Relaxed structures from a DFT study of the reaction O-V(NEtMe)3* → O-V(NEtMe)(NMeCHMe)* + HNEtMe (hydrogen transfer between ligands; following O-H* + V(NEtMe)4 → O-V(NEtMe)3* + HNEtMe; the grafted V is bonded to one O of the surface) on α-cristobalite SiO2(101) with 4.9 single silanols per nm²

They can include metastable forms and reference structures, such as a clean host or a free molecule. Learned potentials proposed many of the starting structures, and made any amorphous part.

A slab (C6H30N2O64Si32V, net moment 1 μB), relaxed in r2SCAN+rVV10 with the first 40 atoms held:
135
Lattice="12.8567 0 0 -2.0524 12.6918 0 0 0 27.5" pbc="T T F"
H 7.08 2.814 6
H 3.353 5.987 6
H -0.375 9.16 6
H 8.755 12.333 6
H 1.73 0.184 6.474
H 10.859 3.357 6.474
H 7.132 6.53 6.474
H 3.405 9.703 6.474
O 5.86 1.102 7.332
O 2.133 4.275 7.332
O 11.262 7.448 7.332
O 7.535 10.621 7.332
Si 6.589 2.542 7.355
Si 2.862 5.715 7.355
Si -0.866 8.888 7.355
Si 8.264 12.061 7.355
Si 2.254 0.294 7.843
O 9.266 0.518 7.774
Si 11.383 3.467 7.843
O 5.539 3.691 7.774
Si 7.656 6.64 7.843
O 1.812 6.864 7.774
Si 3.929 9.813 7.843
O 10.942 10.037 7.774
O 0 2.816 7.898
O 9.129 5.989 7.898
O 5.402 9.162 7.898
O 1.675 12.335 7.898
Si 5.232 0.017 8.345
O 2.383 1.84 8.29
Si 1.505 3.19 8.345
O 11.512 5.013 8.29
Si 10.634 6.363 8.345
O 7.785 8.186 8.29
Si 6.907 9.536 8.345
O 4.058 11.358 8.29
O 7.806 2.577 8.414
O 4.078 5.75 8.414
O 0.351 8.923 8.414
O 9.48 12.096 8.414
Si 9.107 1.719 8.855
O 10.407 2.676 8.865
Si 5.379 4.893 8.852
O 6.68 5.85 8.862
Si 1.65 8.063 8.851
O 2.952 9.021 8.863
Si 10.778 11.236 8.852
O -0.776 12.192 8.864
O 5.228 0.661 9.823
O 1.52 3.83 9.825
O 10.658 7.008 9.822
O 6.921 10.198 9.818
O 1.469 7.459 10.337
O 10.566 10.65 10.341
O 8.938 1.149 10.363
O 5.205 4.326 10.354
O 9.199 5.354 11.242
O 5.453 8.544 11.217
Si 4.545 0.467 11.272
O 0.07 2.183 11.265
Si 0.857 3.601 11.275
Si 9.986 6.771 11.262
Si 6.254 9.948 11.258
O 1.709 11.747 11.294
O 3.573 1.705 11.604
O -0.163 4.816 11.599
O 8.963 7.977 11.59
O 5.236 11.155 11.623
Si 9.416 1.373 11.897
Si 5.67 4.56 11.888
Si 1.939 7.711 11.867
Si 11.068 10.855 11.869
O 3.409 7.099 12.142
O -0.326 10.221 12.078
O 10.878 0.766 12.182
O 7.137 3.943 12.159
O 5.805 6.134 12.236
O 2.067 9.283 12.179
O -1.664 12.423 12.228
O 9.511 2.938 12.27
O 5.751 0.5 12.364
Si 12.441 1.119 12.395
O 2.006 3.642 12.408
Si 8.685 4.32 12.385
O 11.14 6.794 12.396
Si 4.952 7.497 12.358
O 7.413 9.963 12.385
Si 1.209 10.642 12.386
Si -0.384 5.943 12.743
Si 8.737 9.098 12.738
Si 5.004 12.327 12.705
O 8.346 0.589 12.843
Si 3.341 2.801 12.792
O 4.611 3.812 12.845
O 0.882 6.946 12.828
O 10.009 10.089 12.832
O 8.924 5.003 13.847
O 5.192 8.2 13.813
O -0.147 1.757 13.868
O 1.436 11.208 13.862
H 6.106 8.174 14.133
H 0.771 1.724 14.177
O 3.046 2.112 14.209
H 9.835 4.969 14.173
O -0.726 5.239 14.173
O 8.373 8.373 14.153
H 4.881 10.666 14.224
O 4.631 11.602 14.158
H 8.743 7.496 14.307
H -0.27 4.419 14.386
H 3.801 1.587 14.663
H 6.628 1.787 14.832
V 2.682 11.62 15.153
N 4.925 0.801 15.537
H 1.28 9.342 15.74
C 6.092 1.634 15.771
H 2.5 8.101 15.976
N 3.202 10.066 16.05
H 5.787 2.62 16.138
C 2.16 9.085 16.337
H 5.247 10.455 16.331
H 4.805 8.733 16.358
H 3.089 0.52 16.536
H 6.79 1.205 16.497
C 4.152 0.26 16.583
C 4.479 9.742 16.643
H 4.447 9.783 17.74
C 1.754 8.977 17.803
H 0.958 8.237 17.914
C 4.717 0.153 17.976
H 3.639 12.349 17.992
H 1.386 9.936 18.172
H 4.843 1.138 18.443
H 2.586 8.662 18.435
H 1.994 12.265 18.612

A slab (C6H30N2O64Si32V, net moment 1 μB), relaxed in r2SCAN+rVV10 with the first 40 atoms held:
135
Lattice="12.8567 0 0 -2.0524 12.6918 0 0 0 27.5" pbc="T T F"
H 7.08 2.814 6
H 3.353 5.987 6
H -0.375 9.16 6
H 8.755 12.333 6
H 1.73 0.184 6.474
H 10.859 3.357 6.474
H 7.132 6.53 6.474
H 3.405 9.703 6.474
O 5.86 1.102 7.332
O 2.133 4.275 7.332
O 11.262 7.448 7.332
O 7.535 10.621 7.332
Si 6.589 2.542 7.355
Si 2.862 5.715 7.355
Si -0.866 8.888 7.355
Si 8.264 12.061 7.355
Si 2.254 0.294 7.843
O 9.266 0.518 7.774
Si 11.383 3.467 7.843
O 5.539 3.691 7.774
Si 7.656 6.64 7.843
O 1.812 6.864 7.774
Si 3.929 9.813 7.843
O 10.942 10.037 7.774
O 0 2.816 7.898
O 9.129 5.989 7.898
O 5.402 9.162 7.898
O 1.675 12.335 7.898
Si 5.232 0.017 8.345
O 2.383 1.84 8.29
Si 1.505 3.19 8.345
O 11.512 5.013 8.29
Si 10.634 6.363 8.345
O 7.785 8.186 8.29
Si 6.907 9.536 8.345
O 4.058 11.358 8.29
O 7.806 2.577 8.414
O 4.078 5.75 8.414
O 0.351 8.923 8.414
O 9.48 12.096 8.414
Si 9.108 1.72 8.854
O 10.407 2.677 8.864
Si 5.379 4.894 8.852
O 6.68 5.851 8.862
Si 1.65 8.063 8.85
O 2.951 9.022 8.863
Si 10.779 11.237 8.853
O -0.775 12.192 8.864
O 5.221 0.652 9.827
O 1.522 3.834 9.822
O 10.657 7.011 9.821
O 6.918 10.198 9.818
O 1.468 7.455 10.335
O 10.572 10.653 10.344
O 8.939 1.151 10.363
O 5.207 4.325 10.353
O 9.188 5.367 11.24
O 5.437 8.56 11.222
Si 4.543 0.476 11.28
O 0.072 2.188 11.26
Si 0.855 3.608 11.269
Si 9.981 6.78 11.26
Si 6.247 9.959 11.259
O 1.704 11.76 11.337
O 3.576 1.723 11.598
O -0.17 4.82 11.585
O 8.963 7.991 11.585
O 5.238 11.174 11.621
Si 9.418 1.384 11.896
Si 5.669 4.569 11.887
Si 1.935 7.709 11.865
Si 11.067 10.862 11.875
O 3.405 7.098 12.145
O -0.33 10.227 12.1
O 10.88 0.778 12.185
O 7.135 3.95 12.166
O 5.806 6.145 12.224
O 2.06 9.281 12.174
O -1.665 12.431 12.23
O 9.513 2.951 12.26
O 5.755 0.521 12.366
Si 12.443 1.128 12.395
O 2 3.654 12.405
Si 8.683 4.329 12.384
O 11.134 6.798 12.394
Si 4.946 7.503 12.359
O 7.405 9.969 12.388
Si 1.207 10.638 12.415
Si -0.391 5.942 12.735
Si 8.731 9.107 12.737
Si 5.007 12.345 12.705
O 8.35 0.606 12.845
Si 3.338 2.817 12.787
O 4.606 3.831 12.845
O 0.876 6.943 12.823
O 10 10.102 12.833
O 8.928 5.01 13.847
O 5.189 8.196 13.818
O -0.141 1.773 13.864
O 1.444 11.165 13.903
H 6.104 8.17 14.135
O 8.37 8.376 14.149
H 0.778 1.741 14.171
O 3.045 2.122 14.202
H 9.842 4.976 14.166
O -0.737 5.225 14.158
H 4.922 10.704 14.247
O 4.634 11.625 14.158
H 8.744 7.501 14.303
H -0.288 4.397 14.359
H 3.808 1.609 14.657
H 6.648 1.811 14.883
H 1.867 8.112 15.207
V 2.693 11.652 15.168
N 4.923 0.833 15.539
C 6.077 1.673 15.804
H 5.757 2.664 16.144
N 3.306 10.233 16.198
C 2.028 8.096 16.287
H 4.831 8.765 16.335
H 5.395 10.444 16.266
H 3.048 0.562 16.464
H 2.911 7.488 16.489
C 4.107 0.302 16.561
H 6.747 1.255 16.563
C 4.605 9.791 16.647
H 1.274 10.082 16.615
H 1.17 7.61 16.755
C 2.198 9.518 16.814
H 4.666 9.826 17.745
H 2.319 9.509 17.909
C 4.601 0.204 17.98
H 3.544 12.451 18.04
H 4.646 1.186 18.468
H 1.874 12.271 18.57

A slab (C6H30N2O64Si32V, net moment 1 μB), relaxed in r2SCAN+rVV10 with the first 40 atoms held:
135
Lattice="12.8567 0 0 -2.0524 12.6918 0 0 0 27.5" pbc="T T F"
H 7.08 2.814 6
H 3.353 5.987 6
H -0.375 9.16 6
H 8.755 12.333 6
H 1.73 0.184 6.474
H 10.859 3.357 6.474
H 7.132 6.53 6.474
H 3.405 9.703 6.474
O 5.86 1.102 7.332
O 2.133 4.275 7.332
O 11.262 7.448 7.332
O 7.535 10.621 7.332
Si 6.589 2.542 7.355
Si 2.862 5.715 7.355
Si -0.866 8.888 7.355
Si 8.264 12.061 7.355
Si 2.254 0.294 7.843
O 9.266 0.518 7.774
Si 11.383 3.467 7.843
O 5.539 3.691 7.774
Si 7.656 6.64 7.843
O 1.812 6.864 7.774
Si 3.929 9.813 7.843
O 10.942 10.037 7.774
O 0 2.816 7.898
O 9.129 5.989 7.898
O 5.402 9.162 7.898
O 1.675 12.335 7.898
Si 5.232 0.017 8.345
O 2.383 1.84 8.29
Si 1.505 3.19 8.345
O 11.512 5.013 8.29
Si 10.634 6.363 8.345
O 7.785 8.186 8.29
Si 6.907 9.536 8.345
O 4.058 11.358 8.29
O 7.806 2.577 8.414
O 4.078 5.75 8.414
O 0.351 8.923 8.414
O 9.48 12.096 8.414
Si 9.107 1.719 8.855
O 10.407 2.676 8.865
Si 5.379 4.894 8.853
O 6.68 5.851 8.862
Si 1.65 8.063 8.851
O 2.951 9.021 8.863
Si 10.779 11.237 8.853
O -0.776 12.193 8.864
O 5.225 0.662 9.822
O 1.52 3.829 9.826
O 10.656 7.01 9.821
O 6.921 10.197 9.818
O 1.467 7.455 10.335
O 10.574 10.652 10.344
O 8.935 1.149 10.363
O 5.206 4.33 10.355
O 9.193 5.362 11.244
O 5.444 8.553 11.223
Si 4.54 0.475 11.271
O 0.061 2.19 11.265
Si 0.853 3.605 11.273
Si 9.981 6.777 11.261
Si 6.249 9.956 11.258
O 1.703 11.756 11.301
O 3.569 1.716 11.596
O -0.165 4.823 11.591
O 8.961 7.986 11.587
O 5.235 11.167 11.613
Si 9.409 1.377 11.898
Si 5.668 4.569 11.89
Si 1.936 7.711 11.865
Si 11.069 10.862 11.874
O 3.405 7.1 12.143
O -0.326 10.234 12.1
O 10.871 0.77 12.185
O 7.134 3.951 12.167
O 5.802 6.143 12.238
O 2.064 9.284 12.166
O -1.669 12.432 12.23
O 9.506 2.943 12.267
O 5.748 0.515 12.36
Si 12.433 1.126 12.396
O 1.997 3.642 12.411
Si 8.682 4.325 12.387
O 11.136 6.8 12.394
Si 4.946 7.504 12.363
O 7.408 9.971 12.386
Si 1.215 10.646 12.395
Si -0.389 5.947 12.738
Si 8.733 9.106 12.737
Si 4.996 12.334 12.7
O 8.339 0.595 12.845
Si 3.339 2.808 12.787
O 4.605 3.823 12.843
O 0.877 6.95 12.827
O 10.004 10.097 12.832
O 8.928 5.006 13.85
O 5.182 8.208 13.818
O -0.155 1.766 13.868
O 1.472 11.195 13.87
H 6.093 8.178 14.143
O 4.612 11.6 14.142
H 0.763 1.732 14.177
O 3.051 2.113 14.204
H 9.841 4.975 14.168
O -0.736 5.234 14.163
O 8.371 8.379 14.151
H 4.895 10.675 14.219
H 8.745 7.505 14.307
H -0.282 4.411 14.371
H 3.805 1.594 14.655
H 6.685 1.723 14.959
V 2.681 11.619 15.194
H 0.917 9.092 15.538
N 4.916 0.793 15.572
C 6.071 1.626 15.856
H 5.75 2.633 16.147
H 5.409 10.724 16.232
N 3.352 10.233 16.264
H 3.017 0.539 16.447
H 5.056 8.991 16.437
C 4.073 0.273 16.573
C 1.008 9.47 16.558
H 0.624 10.495 16.577
H 6.698 1.226 16.66
C 4.721 10.008 16.684
H 2.793 8.359 16.997
C 2.445 9.402 17.042
H 0.365 8.87 17.203
H 4.815 10.123 17.773
C 4.524 0.177 18.007
H 2.498 9.695 18.104
H 3.463 12.419 18.097
H 4.56 1.159 18.494
H 1.777 12.249 18.577

A slab (C6H30N2O64Si32V, net moment 1 μB), relaxed in r2SCAN+rVV10 with the first 40 atoms held:
135
Lattice="12.8567 0 0 -2.0524 12.6918 0 0 0 27.5" pbc="T T F"
H 7.08 2.814 6
H 3.353 5.987 6
H -0.375 9.16 6
H 8.755 12.333 6
H 1.73 0.184 6.474
H 10.859 3.357 6.474
H 7.132 6.53 6.474
H 3.405 9.703 6.474
O 5.86 1.102 7.332
O 2.133 4.275 7.332
O 11.262 7.448 7.332
O 7.535 10.621 7.332
Si 6.589 2.542 7.355
Si 2.862 5.715 7.355
Si -0.866 8.888 7.355
Si 8.264 12.061 7.355
Si 2.254 0.294 7.843
O 9.266 0.518 7.774
Si 11.383 3.467 7.843
O 5.539 3.691 7.774
Si 7.656 6.64 7.843
O 1.812 6.864 7.774
Si 3.929 9.813 7.843
O 10.942 10.037 7.774
O 0 2.816 7.898
O 9.129 5.989 7.898
O 5.402 9.162 7.898
O 1.675 12.335 7.898
Si 5.232 0.017 8.345
O 2.383 1.84 8.29
Si 1.505 3.19 8.345
O 11.512 5.013 8.29
Si 10.634 6.363 8.345
O 7.785 8.186 8.29
Si 6.907 9.536 8.345
O 4.058 11.358 8.29
O 7.806 2.577 8.414
O 4.078 5.75 8.414
O 0.351 8.923 8.414
O 9.48 12.096 8.414
Si 9.108 1.719 8.855
O 10.407 2.677 8.864
Si 5.379 4.894 8.852
O 6.68 5.851 8.862
Si 1.65 8.063 8.85
O 2.951 9.021 8.863
Si 10.779 11.237 8.853
O -0.776 12.192 8.864
O 5.222 0.652 9.827
O 1.522 3.833 9.823
O 10.657 7.011 9.821
O 6.919 10.199 9.818
O 1.468 7.456 10.335
O 10.572 10.652 10.344
O 8.939 1.15 10.362
O 5.208 4.326 10.354
O 9.189 5.366 11.242
O 5.438 8.559 11.219
Si 4.543 0.476 11.28
O 0.069 2.189 11.262
Si 0.854 3.608 11.27
Si 9.981 6.78 11.261
Si 6.247 9.959 11.258
O 1.702 11.76 11.335
O 3.578 1.723 11.598
O -0.169 4.822 11.586
O 8.963 7.991 11.585
O 5.238 11.173 11.619
Si 9.417 1.382 11.895
Si 5.67 4.571 11.888
Si 1.936 7.71 11.865
Si 11.067 10.862 11.874
O 3.405 7.099 12.143
O -0.33 10.227 12.099
O 10.879 0.775 12.184
O 7.135 3.951 12.167
O 5.807 6.146 12.225
O 2.06 9.282 12.172
O -1.665 12.431 12.227
O 9.512 2.949 12.26
O 5.754 0.519 12.366
Si 12.442 1.127 12.395
O 2 3.652 12.406
Si 8.683 4.328 12.385
O 11.134 6.799 12.395
Si 4.947 7.504 12.357
O 7.405 9.969 12.387
Si 1.207 10.639 12.414
Si -0.39 5.943 12.735
Si 8.731 9.108 12.737
Si 5.006 12.342 12.705
O 8.349 0.603 12.845
Si 3.339 2.817 12.787
O 4.605 3.833 12.845
O 0.877 6.944 12.823
O 10 10.102 12.833
O 8.93 5.006 13.848
O 5.188 8.201 13.814
O -0.143 1.769 13.865
O 1.443 11.167 13.902
H 6.102 8.173 14.134
O 8.369 8.378 14.149
H 0.775 1.735 14.173
O 3.048 2.123 14.202
H 9.843 4.973 14.167
O -0.736 5.229 14.16
H 4.919 10.695 14.241
O 4.634 11.618 14.157
H 8.747 7.506 14.308
H -0.28 4.406 14.367
H 3.812 1.611 14.656
H 6.674 1.785 14.901
H 1.807 8.14 15.212
V 2.692 11.652 15.169
N 4.928 0.832 15.542
C 6.081 1.672 15.811
H 5.759 2.672 16.12
N 3.295 10.232 16.202
C 1.982 8.117 16.289
H 4.8 8.743 16.34
H 5.387 10.412 16.261
H 3.048 0.568 16.459
H 2.859 7.494 16.476
C 4.106 0.304 16.56
H 6.731 1.269 16.595
C 4.59 9.773 16.648
H 1.264 10.112 16.632
H 1.124 7.64 16.766
C 2.18 9.532 16.822
H 4.656 9.812 17.745
H 2.308 9.517 17.916
C 4.592 0.204 17.982
H 3.534 12.447 18.045
H 4.639 1.185 18.471
H 1.861 12.272 18.567

A slab (C6H30N2O64Si32V, net moment 1 μB), relaxed in r2SCAN+rVV10 with the first 40 atoms held:
135
Lattice="12.8567 0 0 -2.0524 12.6918 0 0 0 27.5" pbc="T T F"
H 7.08 2.814 6
H 3.353 5.987 6
H -0.375 9.16 6
H 8.755 12.333 6
H 1.73 0.184 6.474
H 10.859 3.357 6.474
H 7.132 6.53 6.474
H 3.405 9.703 6.474
O 5.86 1.102 7.332
O 2.133 4.275 7.332
O 11.262 7.448 7.332
O 7.535 10.621 7.332
Si 6.589 2.542 7.355
Si 2.862 5.715 7.355
Si -0.866 8.888 7.355
Si 8.264 12.061 7.355
Si 2.254 0.294 7.843
O 9.266 0.518 7.774
Si 11.383 3.467 7.843
O 5.539 3.691 7.774
Si 7.656 6.64 7.843
O 1.812 6.864 7.774
Si 3.929 9.813 7.843
O 10.942 10.037 7.774
O 0 2.816 7.898
O 9.129 5.989 7.898
O 5.402 9.162 7.898
O 1.675 12.335 7.898
Si 5.232 0.017 8.345
O 2.383 1.84 8.29
Si 1.505 3.19 8.345
O 11.512 5.013 8.29
Si 10.634 6.363 8.345
O 7.785 8.186 8.29
Si 6.907 9.536 8.345
O 4.058 11.358 8.29
O 7.806 2.577 8.414
O 4.078 5.75 8.414
O 0.351 8.923 8.414
O 9.48 12.096 8.414
Si 9.107 1.719 8.855
O 10.407 2.676 8.865
Si 5.379 4.894 8.852
O 6.68 5.851 8.862
Si 1.65 8.063 8.851
O 2.951 9.021 8.863
Si 10.78 11.237 8.853
O -0.776 12.193 8.864
O 5.222 0.653 9.826
O 1.522 3.833 9.823
O 10.655 7.01 9.821
O 6.921 10.201 9.817
O 1.462 7.457 10.335
O 10.579 10.653 10.346
O 8.935 1.15 10.364
O 5.208 4.33 10.355
O 9.192 5.363 11.245
O 5.441 8.556 11.21
Si 4.543 0.478 11.279
O 0.066 2.191 11.26
Si 0.852 3.609 11.268
Si 9.981 6.778 11.262
Si 6.247 9.958 11.255
O 1.703 11.762 11.337
O 3.578 1.726 11.594
O -0.17 4.824 11.583
O 8.962 7.988 11.587
O 5.233 11.167 11.617
Si 9.412 1.378 11.898
Si 5.668 4.573 11.889
Si 1.933 7.711 11.865
Si 11.07 10.864 11.877
O 3.404 7.098 12.134
O -0.326 10.234 12.114
O 10.876 0.775 12.182
O 7.133 3.954 12.171
O 5.805 6.148 12.231
O 2.062 9.283 12.172
O -1.667 12.434 12.23
O 9.505 2.944 12.267
Si 4.944 7.506 12.349
O 5.757 0.522 12.363
Si 12.438 1.129 12.393
O 1.997 3.652 12.405
Si 8.682 4.327 12.388
O 11.136 6.801 12.395
O 7.404 9.968 12.385
Si 1.214 10.642 12.421
Si -0.39 5.943 12.735
Si 8.731 9.108 12.736
Si 5.001 12.336 12.704
O 8.347 0.592 12.847
Si 3.337 2.818 12.784
O 4.602 3.835 12.845
O 0.878 6.944 12.827
O 10 10.102 12.831
O 5.177 8.215 13.803
O -0.149 1.775 13.863
O 8.929 5.007 13.851
O 1.463 11.168 13.907
H 6.087 8.185 14.132
H 0.769 1.74 14.172
O 3.046 2.119 14.197
H 9.843 4.976 14.168
O -0.737 5.223 14.156
O 8.37 8.38 14.151
H 4.881 10.67 14.212
O 4.62 11.603 14.15
H 8.741 7.505 14.305
H -0.294 4.391 14.352
H 3.81 1.602 14.639
H 6.654 1.801 14.807
V 2.695 11.641 15.202
N 4.945 0.83 15.516
C 6.106 1.672 15.742
H 5.794 2.667 16.079
H 2.202 8.388 16.209
N 3.279 10.186 16.2
H 5.376 10.29 16.181
H 1.233 9.849 16.306
H 4.715 8.649 16.353
H 3.082 0.611 16.476
H 6.794 1.263 16.489
C 4.14 0.342 16.567
C 4.57 9.703 16.627
C 2.157 9.384 16.677
H 4.695 9.785 17.714
C 4.659 0.327 17.982
H 3.563 12.496 18.07
C 2.061 9.229 18.191
H 4.801 1.343 18.372
H 1.137 8.711 18.454
H 2.89 8.643 18.588
H 1.895 12.517 18.639
H 2.063 10.202 18.682
